Calculated properties

When the (100) surface of Sr2Ga3 (Fdd2) (7.8 Å film) is calculated with DFT-HSE06 (remark: doubtful: it includes the strain energy of another functional's geometry), the γ_surf is 0.67 J m⁻². When the (110) face of tetragonal MoW2ZrN2 (P4mm) (t_film = 4.3 Å) is calculated with DFT-HSE06 (remark: doubtful: it includes the strain energy of another functional's geometry), the γ_surf is 1.87 J m⁻². When the (001) face of monoclinic Zn2SiF8 (C2/m) (t_film = 8.5 Å) is calculated with r²SCAN+D3(BJ), the γ_surf is 0.34 J m⁻². We ran DFT-PBEsol on the (110) face of cubic Al2IrCr (Fm-3m) (t_film = 8.5 Å) and found that its γ_surf is 1.96 J m⁻². When the (11-20) face of trigonal Al3GaAs3Sb (P3m1) (t_film = 8.2 Å) is calculated with DFT-HSE06, the γ_surf is 0.58 J m⁻². We ran DFT-PBEsol on the (100) face of tetragonal AuRh2La2 (P4/mbm) (t_film = 7.4 Å) and found that its γ_surf is 1.27 J m⁻². When the (11-20) face of rhombohedral CuNiSrSi (R3m) (t_film = 6.1 Å) is calculated with SevenNet-0 (machine-learned potential), the γ_surf is 0.92 J m⁻². When the (10-10) surface of Zr3CoAl3Sn2 (P-62m) (6.0 Å film) is calculated with DFT-PBEsol, the γ_surf is 1.21 J m⁻². When the (110) face of rutile MgF2 (t_film = 16.4 Å) is calculated with SevenNet-l3i5 (machine-learned potential), the γ_surf is 0.58 J m⁻². When the (11-20) face of trigonal NbZrCGe (P-3m1) (t_film = 6.5 Å) is calculated with DFT-r2SCAN, the γ_surf is 2.18 J m⁻². When the (010) surface of La8Al2Ge (C2/m) (7.8 Å film) is calculated with DFT-r2SCAN, the γ_surf is 0.84 J m⁻². When the (11-20) face of rhombohedral Ga2Zn2Ca2Ba (R-3m) (t_film = 9.1 Å) is calculated with PET-MAD-S 1.6 (machine-learned potential), the γ_surf is 0.80 J m⁻². We ran DFT-PBEsol on the (010) surface of Cd3HgSeTe3 (Cm) (6.8 Å film) and found that its γ_surf is 0.26 J m⁻². We ran PET-MAD-S 1.6 (machine-learned potential) on the (100) face of monoclinic B5As3Sb2 (C2) (t_film = 11.7 Å) and found that its γ_surf is 1.71 J m⁻². When the (001) face of monoclinic Sn2BaTe3 (C2/c) (t_film = 8.7 Å) is calculated with DFT-HSE06, the γ_surf is 0.21 J m⁻². When the (001) face of perovskite CoYbO3 (t_film = 10.0 Å) is calculated with DFT-PBEsol, the γ_surf is 1.76 J m⁻². We ran DFT-r2SCAN on the (110) face of cubic InZnScMg (F-43m) (t_film = 12.0 Å) and found that its γ_surf is 0.92 J m⁻². We ran DFT-r2SCAN on the (11-20) face of trigonal BiMgBaH (P3m1) (t_film = 12.0 Å) and found that its γ_surf is 0.61 J m⁻². We ran DFT-r2SCAN on the (11-20) surface of LaYBi2 (R-3m) (11.3 Å film) and found that its γ_surf is 1.00 J m⁻². When the (11-20) face of trigonal BiInAu (P3m1) (t_film = 4.7 Å) is calculated with DFT-PBEsol, the γ_surf is 0.59 J m⁻². We ran DFT-PBEsol on the (001) face of tetragonal TlKCl4 (I4_1/a) (t_film = 15.1 Å) and found that its γ_surf is 0.08 J m⁻². We ran rev-vdW-DF2 on the (101) surface of BaCaPb (P4/nmm) (8.9 Å film) and found that its γ_surf is 0.79 J m⁻². We ran DFT-r2SCAN on the (100) face of tetragonal PtY5Se4 (I4/mmm) (t_film = 4.0 Å) and found that its γ_surf is 1.07 J m⁻². When the (010) face of monoclinic Zn3CdS4 (Cm) (t_film = 9.6 Å) is calculated with r²SCAN+SOC (remark: doubtful: it includes the strain energy of another functional's geometry), the γ_surf is 0.44 J m⁻². When the (101) face of tetragonal BiCu3Ba2O6 (P4/mmm) (t_film = 11.0 Å) is calculated with DFT (LDA) (remark: doubtful: it includes the strain energy of another functional's geometry), the γ_surf is 0.86 J m⁻². We ran optPBE-vdW on the (010) face of orthorhombic BiPbFr (Imm2) (t_film = 10.8 Å) and found that its γ_surf is 0.26 J m⁻². We ran rev-vdW-DF2 on the (110) face of monoclinic Au2RhSr8 (C2/m) (t_film = 7.6 Å) (remark: doubtful: it includes the strain energy of another functional's geometry) and found that its γ_surf is 0.50 J m⁻². When the (11-20) face of rhombohedral InTi3S6 (R-3) (t_film = 5.8 Å) is calculated with DFT-PBEsol, the γ_surf is 0.47 J m⁻². When the (10-10) face of hexagonal CdCuGd (P-62m) (t_film = 12.8 Å) is calculated with CHGNet 0.3.0 (machine-learned potential), the γ_surf is 0.78 J m⁻². When the (11-20) surface of AuInSb (P3m1) (12.2 Å film) is calculated with SOGGA (remark: doubtful: it includes the strain energy of another functional's geometry), the γ_surf is 0.71 J m⁻². When the (11-20) face of monoclinic ZnBeS2 (Cm) (t_film = 5.4 Å) is calculated with WC (remark: doubtful: it includes the strain energy of another functional's geometry), the γ_surf is 0.73 J m⁻². We ran DFT-HSE06 on the (10-10) surface of Sc3Pd2Cu (P-3m1) (11.9 Å film) (remark: doubtful: it includes the strain energy of another functional's geometry) and found that its γ_surf is 1.44 J m⁻².